Crystal & System & Method & Zero point energy (ZPE) [eV] \\
\hline
gaseous GePhCl3 & name: trichloro(phenyl)germane & ωB97X-D3(BJ) & 2.624 \\